When monoclinic Mn9Co8CuAl18 in C2/m, No. 12 is calculated with r2SCAN meta-GGA, the theoretical density is 5.56 g cm⁻³, the E_compound − E_competing phases is 24 meV per atom, the cohesive energy (E_coh) is 4.15 eV atom⁻¹ and the total DOS at the Fermi energy is 0.36 per eV per atom. We ran r2SCAN meta-GGA on BaMg3Ga2 in C2/m and found that its theoretical density is 3.78 g cm⁻³, its E_compound − E_competing phases is 9 meV per atom, its cohesive energy (E_coh) is 2.46 eV atom⁻¹ and its total DOS at the Fermi energy is 0.43 per eV per atom. When tetragonal MgZr2Cu in P4/mmm, No. 123 is calculated with r2SCAN meta-GGA, the theoretical density is 5.60 g cm⁻³, the E_compound − E_competing phases is 103 meV per atom, the cohesive energy (E_coh) is 4.25 eV atom⁻¹ and the total DOS at the Fermi energy is 0.49 per eV per atom. When BaPt5 (P6/mmm) is measured, the density is 16.21 g/cm³ (CaCu5 type, X-ray density, X-ray powder diffraction). When hexagonal BaPt5 in P6/mmm, No. 191 is calculated with r2SCAN+rVV10, the theoretical density is 16.12 g cm⁻³, the E_compound − E_competing phases is -107 meV per atom, the cohesive energy (E_coh) is 6.02 eV atom⁻¹ and the total DOS at the Fermi energy is 0.49 per eV per atom.